GGA-PBEsol predicts that an As-on-Cu substitution (AsCu) in CuBS2 (space group I-42d) (As doping level: 10%) has a lattice constant a of 5.027 Å, a unit-cell parameter c of 8.906 Å, a doped-site bond distance d_avg, averaged over the 4 nearest neighbours of 2.436 Å and a lattice volume change on a per-atom basis of 2.207 %.